Q: What does EAM (force field) give for FePdNi6 (space group P4/mmm) (+4.5% biaxial strain in the (001) plane, other dimensions held)?
A: The E_strain is 41.28 meV atom⁻¹ and the average in-plane stress (tensile positive) is 11.10 GPa.

Task: estimate the DFT-PBE result for Pb4S2SeTe (space group Cmmm) (-1% uniaxial strain along [010]).
Answer: E_strain 1.149 meV atom⁻¹ and axial stress under uniaxial loading (tensile positive) -1.232 GPa

Q: What does PET-OMat-S (machine-learned potential) give for Zn3Si2GeN6 (space group P31m) (+0.8% uniaxial strain along [11-20])?
A: The E_strain is 0.501 meV atom⁻¹ and the axial stress under uniaxial loading (tensile positive) is 1.847 GPa.

Task: estimate the DFT-PBEsol result for MgZn₂Te₃ (space group P3m1) (biaxial ε∥ = +1.6%, (11-20) plane).
Answer: E_strain 3.614 meV atom⁻¹ and average in-plane stress (tensile positive) 1.265 GPa